Calculations on TaFeNiRu (Pmmm) with DFT (r2SCAN) yield a 400–700 nm absorption cross section per volume of a sphere in water in the small-particle limit of 8.1 μm²/μm³ and a 700–1350 nm absorption cross section per volume of a sphere in water in the small-particle limit of 3.2 μm²/μm³.
With DFT (r2SCAN), we obtain for K2Hg7 (P-3m1, no. 164) a 400–700 nm absorption cross section per volume of a sphere in water in the small-particle limit of 18 μm²/μm³ and a 700–1350 nm absorption cross section per volume of a sphere in water in the small-particle limit of 10 μm²/μm³.
With DFT (r2SCAN), we obtain for Ti10ZnSb5 (I422) a 400–700 nm absorption cross section per volume of a sphere in water in the small-particle limit of 16 μm²/μm³ and a 700–1350 nm absorption cross section per volume of a sphere in water in the small-particle limit of 5.9 μm²/μm³.
With DFT (r2SCAN), we obtain for Nb2VB2 (P4/mbm) a 400–700 nm absorption cross section per volume of a sphere in water in the small-particle limit of 12 μm²/μm³ and a 700–1350 nm absorption cross section per volume of a sphere in water in the small-particle limit of 4.5 μm²/μm³.
Calculations on MgCu2P2 (P-3m1) with DFT (r2SCAN) yield a 400–700 nm absorption cross section per volume of a sphere in water in the small-particle limit of 33 μm²/μm³ and a 700–1350 nm absorption cross section per volume of a sphere in water in the small-particle limit of 7.1 μm²/μm³.
Calculations on HfNb3Al2C2 (P3m1, no. 156) with DFT (r2SCAN) yield a 400–700 nm absorption cross section per volume of a sphere in water in the small-particle limit of 12 μm²/μm³ and a 700–1350 nm absorption cross section per volume of a sphere in water in the small-particle limit of 5.2 μm²/μm³.
With DFT (r2SCAN), we obtain for ErMo6S8 (R-3) a 400–700 nm absorption cross section per volume of a sphere in water in the small-particle limit of 8.0 μm²/μm³ and a 700–1350 nm absorption cross section per volume of a sphere in water in the small-particle limit of 1.1 μm²/μm³.
With DFT (r2SCAN), we obtain for Ca2Pd5Ga4 (Fmmm, no. 69) a 400–700 nm absorption cross section per volume of a sphere in water in the small-particle limit of 24 μm²/μm³ and a 700–1350 nm absorption cross section per volume of a sphere in water in the small-particle limit of 4.8 μm²/μm³.
With DFT (r2SCAN), we obtain for Zr4C2Te (R-3m, no. 166) a 400–700 nm absorption cross section per volume of a sphere in water in the small-particle limit of 16 μm²/μm³ and a 700–1350 nm absorption cross section per volume of a sphere in water in the small-particle limit of 5.8 μm²/μm³.
Calculations on TmMnGe (Pnma, no. 62) with DFT (r2SCAN) yield a 400–700 nm absorption cross section per volume of a sphere in water in the small-particle limit of 15 μm²/μm³ and a 700–1350 nm absorption cross section per volume of a sphere in water in the small-particle limit of 5.3 μm²/μm³.
Calculations on LaPd2Au (R-3m) with DFT (r2SCAN) yield a 400–700 nm absorption cross section per volume of a sphere in water in the small-particle limit of 18 μm²/μm³ and a 700–1350 nm absorption cross section per volume of a sphere in water in the small-particle limit of 6.8 μm²/μm³.
Calculations on Ca3Mg7Ag4 (C2/m) with DFT (r2SCAN) yield a 400–700 nm absorption cross section per volume of a sphere in water in the small-particle limit of 24 μm²/μm³ and a 700–1350 nm absorption cross section per volume of a sphere in water in the small-particle limit of 2.0 μm²/μm³.